DFT results

- IrLa6O12 in R-3, +2% biaxial strain in the (0001) plane: DFT (r2SCAN) strain normal to the (0001) plane -1.618 %
- Sc6AsN5 in P31m, -0.5% biaxial strain in the (0001) plane: hybrid DFT (HSE06) strain normal to the (0001) plane 0.728 %
- As4Te3 in R-3m, +1.6% biaxial strain in the (0001) plane: DFT (r2SCAN) strain normal to the (0001) plane -2.824 %
- Ge3Si6C in R3m, +2% biaxial strain in the (0001) plane: DFT (r2SCAN) strain normal to the (0001) plane -0.702 %
- ordered In0.5Al0.5S0.25Te0.75 in P3m1, +2% biaxial strain in the (0001) plane: HSE06+D3 strain normal to the (0001) plane -1.294 %
- 21H-carborundum, -1.5% biaxial strain in the (0001) plane: DFT (r2SCAN) strain normal to the (0001) plane 0.280 %
- CuPdLa2O6 in R-3, +1% biaxial strain in the (0001) plane: DFT (r2SCAN) strain normal to the (0001) plane -1.003 %
- Ti3Sr2BaO9 in P-3m1, +1.6% biaxial strain in the (0001) plane: DFT (r2SCAN) strain normal to the (0001) plane -0.887 %
- Bi2CoZr3Hf3 in P-62m, +1% biaxial strain in the (0001) plane: DFT (r2SCAN) strain normal to the (0001) plane -0.848 %
- Sn2NbS2Se4 in P3m1, -2.4% biaxial strain in the (0001) plane: r2SCAN+D3(BJ) strain normal to the (0001) plane 1.175 %
- Sr3Sb2O8 in R-3m, -2% biaxial strain in the (0001) plane: DFT (r2SCAN) strain normal to the (0001) plane 1.242 %
- ordered Al0.25Ga0.75As0.25Sb0.75 in P3m1, +2% biaxial strain in the (0001) plane: DFT (r2SCAN) strain normal to the (0001) plane -0.715 %
- La2VNiO6 in R-3, +0.5% biaxial strain in the (0001) plane: DFT (r2SCAN) (remark: not the ground state) strain normal to the (0001) plane -0.421 %
- CoNb2 in P-3m1, -2% biaxial strain in the (0001) plane: DFT (PBEsol) strain normal to the (0001) plane 2.231 %
- Rb3SbF6 in R3, -2% biaxial strain in the (0001) plane: hybrid DFT (HSE06) strain normal to the (0001) plane 2.419 %
- Ag2O (argentous oxide) in R-3m, +2.4% biaxial strain in the (0001) plane: DFT (r2SCAN) strain normal to the (0001) plane -2.729 %